Within DFT-LDA, the (110) facet of ZnRh2Mo (P4/mmm, tetragonal) (5.9 Å film) is found to have a WF of 5.0 eV.

Within vdW-DF-cx, a thin (110)-oriented layer of AuLa2Ge (about 10 Å thick (on the ordered crystal's own axes)) is found to have a WF of 2.3 eV.

Within r²SCAN, the (110) facet of Pt2YCa (Fm-3m, cubic) (9.7 Å film) is found to have a WF of 3.1 eV.

Within HSEsol, the (001) facet of Al2La8Ge (C2/m, monoclinic) (13.4 Å film) is found to have a WF of 2.8 eV.

Within GGA-PBEsol, a thin (11-20)-oriented layer of Ni2Pt7 (about 7 Å thick ({211} on the underlying cubic axes)) is found to have a WF of 5.6 eV.

The (110) facet of Zn5ScMg4 (P4/mmm, tetragonal) (4.6 Å film) was studied in r²SCAN (remark: doubtful: the cells may differ in a second way, such as a distortion that only some of them made, so their differences needn't come from the stated change), where its WF equals 3.6 eV.

Within GGA-PBEsol, the (0001) facet of CuNi2Ge4 (R-3m, rhombohedral) (16.2 Å film) is found to have a WF of 4.4 eV.

Within TASK, the (110) surface of ZrNiB4 (Cmmm) (11.2 Å film) is found to have a WF of 5.0 eV.